First-principles data

DFT-PBEsol run on beta-Si3N4 (P63/m), +4.5% shear strain between [11-20] and [1-100] finished: hole effective mass (harmonic mean over directions) = 1.017 m0, elastic strain energy = 7.281 meV/atom, shearing stress (τ) = 4.963 GPa